Simulation summary

The (100) surface of CaMg(AsO4)F (space group C2/c) (ending in O over O and CaMgAsF, from the bulk band edges) was studied in r²SCAN, where its E_vac − E_CBM equals 2.74 eV. The (010) surface of Nb2Pd3S8 (space group Pbam) (ending in S over Pd and S) was studied in r²SCAN, where its directionally averaged tensile surface stress equals 0.1 N/m. Within r²SCAN+U, Va_V^0 in tetragonal VSiO9P2 (space group P4/ncc) (V-rich) is found to have a formation energy of 11.63 eV. Within HSE06, the (100) surface plane of orthorhombic Y4GeO8 (space group Pnma) (2 O termination above Y and Ge, from the bulk band edges) is found to have an E_vac − E_CBM of 1.63 eV. Within r²SCAN with HSE06 band edges, Sn_Bi in kyawthuite (bismuth antimonate) (space group C2/c) is found to have a transition level ε(0/+) measured from the VBM of 1.64 eV, a transition level ε(0/+) measured down from the CBM of 2.65 eV, a transition level ε(-/0) measured from the VBM of 2.39 eV and a transition level ε(-/0) measured down from the CBM of 1.90 eV. The (201) surface of Ag3VSe2S2 (space group Cmm2) (ending in V over 2 S, from the bulk band edges) was studied in HSE06, where its E_vac − E_CBM equals 3.35 eV. The (103) surface plane of tetragonal MgCu2SiSe4 (space group I-42m) (Se termination above Si, from the bulk band edges) was studied in r²SCAN, where its E_vac − E_CBM equals 3.98 eV. Within HSE06, a random solid solution of V0.062Mg0.938S (space group Fm-3m) is found to have a theoretical band gap of 3.04 eV. N_S in triclinic ordered GeSe0.25S0.75 (space group P-1) (2i site, fractional coordinates 0.21, 0.69, 0.15, growth regime where this defect forms most readily) was studied in r²SCAN+rVV10 with HSE06 band edges (remark: further charges may be stable), where its formation energy with the Fermi level at midgap equals 1.72 eV. Within r²SCAN, the (010) surface plane of orthorhombic Re4PrSi2 (space group Cmmm) (a half-occupied layer of Pr termination above Si) is found to have a surface energy γ of 1.83 J m-2. Al on Hf's site next to Ta on Hf's site in HfO2 (space group Pca21) was studied in PBE0 (remark: some electrons of Al_Hf–Ta_Hf(-3) may be the host's own), where its binding energy Eb (Al_Hf^- + Ta_Hf^2- → (Al_Hf-Ta_Hf)^3-, positive if bound) equals -0.05 eV. The Sc_Ga–H_i pair in hexagonal gallium nitride was studied in HSE06, where its binding energy Eb (Fermi energy at the valence band edge, positive if bound) equals 0.47 eV, its binding energy Eb (Fermi energy at mid-gap, positive if bound) equals 0.47 eV, its binding energy Eb (Fermi energy at the conduction band edge, positive if bound) equals 0.62 eV and its binding energy Eb (neutral defects, positive if bound) equals 0.47 eV.